DFT results

formula & space group & case & method & lattice constant a [Å] & lattice constant b [Å] & lattice constant c [Å] & mean distance from the doped site to its 6 nearest neighbours [Å] & change in volume per atom [%] \\
\hline
ZrSn3Se8 & P-1 & In substituting for Sn (site 1 of 2), 1 in 6 & r²SCAN+rVV10 & 3.809 & 6.663 & 12.80 & 2.744 & -1.012 \\